Compound	Symmetry	Method	Result	expt.
Al4AsSb3	R3m, No. 160	MACE-MPA-0 (machine-learned potential)	G_Hill 25.89 GPa; Hill Young's modulus E_H 67.29 GPa; C11 94.15 GPa; C12 37.39 GPa; C13 34.27 GPa; C33 103.2 GPa	-
YMgAl4	F-43m, No. 216	MACE-MPA-0 (machine-learned potential)	G_Hill 31.73 GPa; Hill Young's modulus E_H 82.98 GPa; C11 115.5 GPa; C12 50.10 GPa; C44 31.11 GPa; ν (Hill average) 0.308	-
rock-salt SnSe	Fm-3m	DFT-r2SCAN	G_Hill 32.02 GPa; Hill Young's modulus E_H 79.94 GPa; C11 135.7 GPa; C12 11.48 GPa; C44 19.86 GPa; highest phonon frequency at q = 0 for the cell used in the calculation 80.25 cm⁻¹	SnSe (α, Pnma): shear modulus = 16 GPa, Young's modulus = 39 GPa
NiAuCu2	R3m	EAM (force field)	G_Hill 27.47 GPa; Hill Young's modulus E_H 76.92 GPa; C11 169.2 GPa; C12 103.8 GPa; C13 99.42 GPa; C33 214.7 GPa	-
Zr4Ga3Si5	Cm, No. 8	PET-OMat-S (machine-learned potential)	G_Hill 74.35 GPa; Hill Young's modulus E_H 181.0 GPa; ν (Hill average) 0.217; speed of sound (longitudinal, polycrystalline) 6.034 km/s; shear sound speed (polycrystalline) 3.626 km/s; Debye temperature Θ_D from the average sound velocity 460.1 K	-
TiNb2C2	Immm, No. 71	MACE-MPA-0 (machine-learned potential)	G_Hill 107.5 GPa; Hill Young's modulus E_H 271.5 GPa; ν (Hill average) 0.263; speed of sound (longitudinal, polycrystalline) 7.073 km/s; shear sound speed (polycrystalline) 4.011 km/s; Debye temperature Θ_D from the average sound velocity 567.5 K	-
SrMg2La	P4/mmm	MACE-MPA-0 (machine-learned potential)	G_Hill 15.94 GPa; Hill Young's modulus E_H 39.86 GPa; C11 40.45 GPa; C12 21.71 GPa; C13 20.26 GPa; C33 34.98 GPa	-
CsTlTiF6	P312, No. 149	PET-MAD-S 1.6 (machine-learned potential)	G_Hill 6.33 GPa; Hill Young's modulus E_H 16.96 GPa; C11 39.72 GPa; C12 30.11 GPa; C13 10.90 GPa; C33 13.85 GPa	-
Ga2SeTe2	Imm2, No. 44	DFT-PBEsol	G_Hill 17.64 GPa; Hill Young's modulus E_H 43.50 GPa; ν (Hill average) 0.233; speed of sound (longitudinal, polycrystalline) 3.050 km/s; shear sound speed (polycrystalline) 1.799 km/s	-
RbAlSbH	P3m1	DFT-PBEsol	G_Hill 17.14 GPa; Hill Young's modulus E_H 42.50 GPa; C11 71.53 GPa; C12 22.12 GPa; C13 13.24 GPa	-
Cd4ZnTe5	I-4m2, No. 119	Stillinger-Weber (force field)	G_Hill 19.77 GPa; Hill Young's modulus E_H 51.67 GPa; C11 75.55 GPa; C12 25.83 GPa; C13 33.50 GPa; C33 64.53 GPa	-
KYTe2	P-3m1, No. 164	PET-OMat-S (machine-learned potential)	G_Hill 16.09 GPa; Hill Young's modulus E_H 40.22 GPa; C11 49.87 GPa; C12 15.51 GPa; C13 15.04 GPa; C33 50.54 GPa	-
TiWGe2Si2	C2, No. 5	MACE-MPA-0 (machine-learned potential)	G_Hill 116.3 GPa; Hill Young's modulus E_H 285.6 GPa; ν (Hill average) 0.228; speed of sound (longitudinal, polycrystalline) 6.337 km/s; shear sound speed (polycrystalline) 3.763 km/s; Debye temperature Θ_D from the average sound velocity 507.6 K	-
ZrTi3S8	R-3m	DFT-r2SCAN	G_Hill 33.00 GPa; Hill Young's modulus E_H 81.54 GPa; highest phonon frequency at q = 0 for the cell used in the calculation 376.5 cm⁻¹; ν (Hill average) 0.236; speed of sound (longitudinal, polycrystalline) 5.393 km/s; shear sound speed (polycrystalline) 3.171 km/s	-
ScCoH6	R-3m	DFT-PBEsol	G_Hill 55.95 GPa; Hill Young's modulus E_H 141.4 GPa; C11 203.9 GPa; C12 59.88 GPa; C13 53.84 GPa	-
Sr2GaO3H	I4mm, No. 107	MACE-MPA-0 (machine-learned potential)	G_Hill 47.03 GPa; Hill Young's modulus E_H 118.6 GPa; C11 147.5 GPa; C12 65.47 GPa; C13 53.27 GPa; C33 113.3 GPa	-
MgCd2ZnS4	Pm, No. 6	PBE0-1/3	G_Hill 22.35 GPa; Hill Young's modulus E_H 60.15 GPa; highest phonon frequency at q = 0 for the cell used in the calculation 352.6 cm⁻¹; ν (Hill average) 0.345; speed of sound (longitudinal, polycrystalline) 4.882 km/s; shear sound speed (polycrystalline) 2.372 km/s	-
FrZnI3	P63/mmc, No. 194	PET-MAD-S 1.6+D3(BJ) (machine-learned potential)	G_Hill 8.44 GPa; Hill Young's modulus E_H 21.80 GPa; C11 33.43 GPa; C12 12.25 GPa; C13 5.78 GPa; C33 42.92 GPa	-
Sn3Si3N8	R-3m, No. 166	MACE-MPA-0 (machine-learned potential)	G_Hill 107.9 GPa; Hill Young's modulus E_H 273.4 GPa; C11 360.6 GPa; C12 133.8 GPa; C13 95.27 GPa; C33 394.1 GPa	-
In2AlGaAs2Sb2	Pm, No. 6	SG4	G_Hill 26.62 GPa; Hill Young's modulus E_H 68.65 GPa; ν (Hill average) 0.289; estimated Vickers hardness (empirical correlation) 4.020 GPa; speed of sound (longitudinal, polycrystalline) 4.122 km/s; shear sound speed (polycrystalline) 2.244 km/s	-
NbRh2Zn	P4/mmm, No. 123	PET-MAD-S 1.6 (machine-learned potential)	G_Hill 62.17 GPa; Hill Young's modulus E_H 168.6 GPa; C11 246.0 GPa; C12 161.3 GPa; C13 172.7 GPa; C33 258.2 GPa	-
Cs2AuCl	R-3m, No. 166	DFT-PBEsol	G_Hill 5.55 GPa; Hill Young's modulus E_H 14.46 GPa; C11 19.02 GPa; C12 6.85 GPa; C13 10.35 GPa	-
half-Heusler NaCdAs	-	DFT-PBEsol	G_Hill 25.59 GPa; Hill Young's modulus E_H 64.39 GPa; C11 80.52 GPa; C12 26.24 GPa; C44 24.61 GPa; ν (Hill average) 0.258	-
Sn6Si5Ge	Cm, No. 8	DFT-HSE06	G_Hill 42.40 GPa; Hill Young's modulus E_H 104.1 GPa; highest phonon frequency at q = 0 for the cell used in the calculation 468.0 cm⁻¹; mixing energy relative to SnGe and SnSi in the Imm2 structure 6.217 meV/atom; ν (Hill average) 0.228; estimated Vickers hardness (empirical correlation) 6.402 GPa	-
Ba2SrCdS4	P2/m	MACE-MPA-0 (machine-learned potential)	G_Hill 14.84 GPa; Hill Young's modulus E_H 40.21 GPa; ν (Hill average) 0.354; speed of sound (longitudinal, polycrystalline) 3.893 km/s; shear sound speed (polycrystalline) 1.849 km/s; Debye temperature Θ_D from the average sound velocity 202.0 K	-
Mg2AgPtSb2	P-4m2, No. 115	PET-OMAD-S (machine-learned potential)	G_Hill 27.87 GPa; Hill Young's modulus E_H 74.05 GPa; highest phonon frequency at q = 0 for the cell used in the calculation 245.7 cm⁻¹; mixing energy relative to MgPtSb and MgAgSb in the F-43m structure 0.568 meV/atom; ν (Hill average) 0.328; speed of sound (longitudinal, polycrystalline) 3.780 km/s	-
V2CGe	R3m	SevenNet-0 (machine-learned potential)	G_Hill 45.32 GPa; Hill Young's modulus E_H 125.7 GPa; C11 223.0 GPa; C12 151.8 GPa; C13 165.4 GPa; C33 267.0 GPa	-
RbBaF3	R3c, No. 161	PET-MAD-S 1.6 (machine-learned potential)	G_Hill 10.67 GPa; Hill Young's modulus E_H 28.63 GPa; C11 56.18 GPa; C12 33.09 GPa; C13 23.72 GPa; C33 27.18 GPa	-
TaNbCo2SiGe	I-4	DFT-PBEsol	G_Hill 113.0 GPa; Hill Young's modulus E_H 287.0 GPa; highest phonon frequency at q = 0 for the cell used in the calculation 363.6 cm⁻¹; mixing energy relative to TaNbCo2Si2 and TaNbCo2Ge2 in the P-4m2 structure -1.159 meV/atom; ν (Hill average) 0.270; speed of sound (longitudinal, polycrystalline) 6.220 km/s	-
Ti3NbAl4	Pm	PET-OMAD-S (machine-learned potential)	G_Hill 68.50 GPa; Hill Young's modulus E_H 172.0 GPa; highest phonon frequency at q = 0 for the cell used in the calculation 348.0 cm⁻¹; mixing energy relative to TiAl and NbAl in the Pnma structure -10.17 meV/atom; ν (Hill average) 0.256; speed of sound (longitudinal, polycrystalline) 6.838 km/s	-
AlGa11	Cm	PET-OMAD-S (machine-learned potential)	G_Hill 21.97 GPa; Hill Young's modulus E_H 57.38 GPa; highest phonon frequency at q = 0 for the cell used in the calculation 357.3 cm⁻¹; ν (Hill average) 0.306; speed of sound (longitudinal, polycrystalline) 3.918 km/s; shear sound speed (polycrystalline) 2.071 km/s	-
HgAlSCl	P3m1	PET-MAD-S 1.6+D3(BJ) (machine-learned potential)	G_Hill 11.95 GPa; Hill Young's modulus E_H 30.59 GPa; C11 65.68 GPa; C12 22.27 GPa; C13 6.01 GPa; C33 30.26 GPa	-